Formula & Case & Method & Remark & Lower bound on the transition state's imaginary frequency [cm-1] \\
\hline
amorphous SiO2 surface with 4.1 fluorine atoms per square nanometer & etch step (*O)3SiF + CF2(g) → (*O)2SiF-CF2-*O (CF2 inserting into the Si-O back bond), r(Si–F) 1.56 Å, r(Si–O) 1.61, 1.62 and 1.64 Å in the initial state, scission of the 1.62 Å bond, 1.45 nm² cell & r2SCAN+rVV10 & one patch of a glass that a learned potential made; one site of one small amorphous model; the surface is metastable, as it has a lower form; so low a frequency is only rough & 73 \\